Calculated properties

Compound, Space group, Case, Theory, IP [eV]
Sc4GeO8(100) slab, C2/m, t_film = 10.1 Å, r2SCAN meta-GGA, 8.6